Simulation summary

HfMoO6Sr in F-43m, #216, neutral vacant oxygen site, 36-atom supercell, elemental reference states by PBE (remark: doubtful) -> E_form 4.24 eV
Ge2LiN3 in Cmc2_1, #36, neutral lithium self-interstitial, 36-atom supercell, elemental reference states by SevenNet-l3i5 (machine-learned potential) -> E_form 0.60 eV
C2Na2Pt in P-3m1, #164, neutral vacant sodium site, 30-atom supercell, elemental reference states by r2SCAN -> E_form 2.32 eV
gray selenium (Se), neutral selenium self-interstitial, 27-atom supercell, elemental reference states by PBE+D3(BJ) (remark: doubtful) -> E_form 2.20 eV
3R-CaSi2 in R-3m, neutral Si vacancy, 48-atom cell, Si-rich by PBEsol -> E_form 2.55 eV
BiSb3Se3Te3, neutral selenium on the tellurium site (site 3 of 3) in a sheet, 20-atom supercell, elemental reference states by r2SCAN+D4 (remark: doubtful: it includes the strain energy of another functional's geometry) -> E_form -0.20 eV
Mo2ReS8Ta in Pmm2, #25, neutral rhenium self-interstitial, 24-atom supercell, elemental reference states by r2SCAN+rVV10 -> E_form 4.45 eV
MgNSe3, neutral Se-on-Mg antisite in a sheet, 30-atom cell, from the pure elements by PET-OMAD-S (machine-learned potential) -> E_form 2.71 eV